Simulation summary

- CrCuAl in P4/nmm: r²SCAN average energy of a set of vacancies 0.75 eV
- Ba3In2Sn2 in Immm: r²SCAN average energy of a set of vacancies 1.40 eV
- CaGa4 in I4/mmm: r²SCAN average energy of a set of vacancies 0.54 eV
- GdFe2Si2 in I4/mmm: r²SCAN average energy of a set of vacancies 2.31 eV
- MgZrBi in P4/nmm: GGA-PBEsol average energy of a set of vacancies 1.99 eV
- DyCuIn in P-62m: r²SCAN average energy of a set of vacancies 1.35 eV
- Ca2Au2Bi in P4/mbm: r²SCAN+rVV10 average energy of a set of vacancies 1.02 eV
- cubic V3Si: r²SCAN average energy of a set of vacancies 2.39 eV